DFT results

According to LDA, AlGaTe₅ (P1, triclinic) (remark: doubtful: it includes the strain energy of another functional's geometry) has an enthalpy of mixing ΔH_mix from the C2/m end members Al₂Te₅ and Ga₂Te₅ of 2.403 meV per atom.